- Sr2Ir3AgGa4 (C222), Al substituting for Ga (site 3 of 3), 1 in 12: r2SCAN substitution energy E_sub -0.15 eV
- H-phase Ti2AlC, Ge on the C site, substitution level 1/8: PET-MAD-S 1.6 (machine-learned potential) substitution energy E_sub 4.20 eV
- Se1 Sn4 Te3 (No. 65), Br on the Se site, substitution level 1/4: PBEsol substitution energy E_sub 0.11 eV
- Pb1 S1 Se1 Sn1 (No. 8), P on the S site (site 1 of 2), substitution level 1/9: PBEsol (remark: doubtful) substitution energy E_sub 1.14 eV
- Ca4Sn3GeN8 (R-3m), Sb substituting for Sn, 1 in 6: LDA (remark: doubtful: it includes the strain energy of another functional's geometry) substitution energy E_sub 1.89 eV
- beta1-Cu3Al (No. 225), Zr on the Cu site (next to 8 Cu), substitution level 1/24: PBEsol (remark: doubtful) substitution energy E_sub 1.01 eV
- P1 Te1 Y2 (No. 160), La on the Y site (3-fold site), substitution level 1/14: r2SCAN+SOC (remark: doubtful: it includes the strain energy of another functional's geometry) substitution energy E_sub 0.09 eV
- S1 Te7 W4 (No. 8), Cl on the Te site (site 2 of 7), substitution level 1/14: r2SCAN+rVV10 substitution energy E_sub 0.21 eV
- ilmenite-type CuVO3 (R-3), Sr substituting for V, 1 in 8: rMS-RPBEl (remark: doubtful: it includes the strain energy of another functional's geometry) substitution energy E_sub 1.61 eV
- Ag3 P1 Se4 (No. 121), Pb on the Ag site (site 1 of 2), substitution level 1/12: PBEsol substitution energy E_sub 0.20 eV
- Ti2Si3Nb2C7 (Cm), Ta substituting for Nb (site 2 of 2), 1 in 6: r2SCAN substitution energy E_sub -0.19 eV
- Co8 Ru1 S8 (No. 139), Te on the S site (4-fold site), substitution level 1/16: PET-OMat-S (machine-learned potential) substitution energy E_sub 1.36 eV